Task: estimate the DFT-r2SCAN result for the orthorhombic CuSc₃O (110) surface [Cmcm] (d_slab = 6.3 Å).
Answer: surface formation energy 1.49 J/m^2

Task: estimate the DFT-r2SCAN result for the hexagonal Ni₃N (112̄0) surface [P6₃22] (d_slab = 11.4 Å).
Answer: surface formation energy 2.03 J/m^2

Task: estimate the DFT-PBEsol result for the orthorhombic LaSO (110) surface [Cmce] (d_slab = 8.0 Å).
Answer: surface formation energy 0.97 J/m^2

Q: What does DFT-PBEsol give for the rhombohedral TlNdS₂ (112̄0) surface [R3̄m] (d_slab = 4.1 Å)?
A: The surface formation energy is 0.55 J/m^2.

Q: What does PBEsol+D3(BJ) give for the (010) surface of LiCNS [Pnma] (7.3 Å film) (remark: doubtful: it includes the strain energy of another functional's geometry)?
A: The surface formation energy is 0.42 J/m^2.

Task: estimate the EAM (force field) result for the tetragonal CuAuPtTi (100) surface [I4̄m2] (d_slab = 11.7 Å).
Answer: surface formation energy 1.59 J/m^2

Q: What does BLYP give for the monoclinic Sn₄Au₂PdCo (010) surface [C2/m] (d_slab = 10.3 Å) (remark: doubtful: it includes the strain energy of another functional's geometry)?
A: The surface formation energy is 0.44 J/m^2.

Task: estimate the DFT-r2SCAN result for the trigonal Cd₃S₂Te (112̄0) surface [P3m1] (d_slab = 8.5 Å).
Answer: surface formation energy 0.30 J/m^2

Q: What does DFT-r2SCAN give for the orthorhombic HgCd₂Te₃ (100) surface [Cmc2₁] (d_slab = 13.8 Å)?
A: The surface formation energy is 0.23 J/m^2.

Task: estimate the DFT-r2SCAN result for the monoclinic Ta₃Li₂N₅ (100) surface [C2/m] (d_slab = 9.7 Å).
Answer: surface formation energy 1.76 J/m^2

Q: What does PET-OMat-S (machine-learned potential) give for the rhombohedral ordered Sn₀.₂₅Ge₀.₇₅S₀.₅Se₀.₅ (112̄0) surface [R3m] (d_slab = 9.8 Å)?
A: The surface formation energy is 0.28 J/m^2.

Q: What does MEAM (force field) give for the tetragonal Pd₅V₄ (001) surface [I4/mmm] (d_slab = 7.4 Å)?
A: The surface formation energy is 2.32 J/m^2.

Q: What does rev-vdW-DF2 give for the hexagonal Ag₃Au₂Y₃ (101̄0) surface [P6̄2m] (d_slab = 19.1 Å) (remark: doubtful: it includes the strain energy of another functional's geometry)?
A: The surface formation energy is 1.46 J/m^2.

Task: estimate the DFT-HSE06 result for the monoclinic NiNaO₂ (010) surface [P2₁/c] (d_slab = 7.5 Å) (remark: doubtful: it includes the strain energy of another functional's geometry).
Answer: surface formation energy 1.27 J/m^2

Task: estimate the PET-OMat-S (machine-learned potential) result for the trigonal Ga₂Ni₃Mn (101̄0) surface [P3̄m1] (d_slab = 7.0 Å).
Answer: surface formation energy 1.64 J/m^2

Q: What does PET-MAD-S 1.6 (machine-learned potential) give for the hexagonal YSeF (112̄0) surface [P6₃/mmc] (d_slab = 5.9 Å)?
A: The surface formation energy is 0.92 J/m^2.

Q: What does BEEF-vdW give for the cubic InAg₂Zr (110) surface [Fm3̄m] (d_slab = 7.1 Å) (remark: doubtful: it includes the strain energy of another functional's geometry)?
A: The surface formation energy is 1.10 J/m^2.

Task: estimate the DFT-r2SCAN result for the orthorhombic HfIn₂O₅ (001) surface [Cmcm] (d_slab = 5.4 Å).
Answer: surface formation energy 1.32 J/m^2

Task: estimate the DFT-HSE06 result for the monoclinic GaMoO₃ (110) surface [C2/c] (d_slab = 13.4 Å) (remark: not the ground state).
Answer: surface formation energy 1.08 J/m^2

Q: What does HSEsol+SOC give for the (11-20) surface of Ba2AuP [R-3m] (4.6 Å film) (remark: doubtful: it includes the strain energy of another functional's geometry)?
A: The surface formation energy is 0.50 J/m^2.

Task: estimate the EAM (force field) result for the tetragonal Ni₃Ta₂ (110) surface [P4/nmm] (d_slab = 8.9 Å).
Answer: surface formation energy 1.98 J/m^2

Q: What does HSE03 give for the hexagonal Al₆Ga₂Co (101̄0) surface [P6̄2m] (d_slab = 17.8 Å) (remark: doubtful: it includes the strain energy of another functional's geometry)?
A: The surface formation energy is 0.96 J/m^2.

Task: estimate the DFT-HSE06 result for the hexagonal Al₂PtIrMg₄ (112̄0) surface [P6̄m2] (d_slab = 10.8 Å) (remark: doubtful: it includes the strain energy of another functional's geometry).
Answer: surface formation energy 1.39 J/m^2

Task: estimate the DFT-HSE06 result for the rhombohedral AuLiH₂ (112̄0) surface [R3̄m] (d_slab = 11.0 Å).
Answer: surface formation energy 0.29 J/m^2

Task: estimate the DFT-r2SCAN result for the (10-10) surface of Nb2RuCo3 [P63/mmc] (8.2 Å film).
Answer: surface formation energy 2.57 J/m^2

Q: What does r2SCAN+rVV10 give for the monoclinic ordered InGa₀.₅Al₀.₅S₃ (110) surface [C2/c] (d_slab = 8.3 Å)?
A: The surface formation energy is 0.66 J/m^2.

Q: What does BEEF-vdW give for the monoclinic ordered InP₀.₅Sb₀.₅ (010) surface [P2₁/m] (d_slab = 5.5 Å) (remark: doubtful: it includes the strain energy of another functional's geometry)?
A: The surface formation energy is 0.37 J/m^2.

Q: What does DFT-HSE06 give for the tetragonal NbHf₄C₂N₃ (110) surface [I4mm] (d_slab = 6.8 Å) (remark: doubtful: it includes the strain energy of another functional's geometry)?
A: The surface formation energy is 1.60 J/m^2.

Q: What does DFT-PBEsol give for the (110) surface of Y4NbN5 [I4] (15.8 Å film)?
A: The surface formation energy is 1.86 J/m^2.

Task: estimate the r2SCAN+rVV10 result for the orthorhombic Co₃Zr₂Si₄ (110) surface [Cmce] (d_slab = 9.6 Å) (remark: doubtful: it includes the strain energy of another functional's geometry).
Answer: surface formation energy 2.61 J/m^2

Task: estimate the SCAN+rVV10 result for the (001) surface of CaNi4Si2 [P42/mnm] (3.6 Å film) (remark: doubtful: it includes the strain energy of another functional's geometry).
Answer: surface formation energy 2.02 J/m^2

Task: estimate the SevenNet-0 (machine-learned potential) result for the tetragonal ordered GaP₀.₂As₀.₄Sb₀.₄ (100) surface [I4̄m2] (d_slab = 4.1 Å).
Answer: surface formation energy 0.36 J/m^2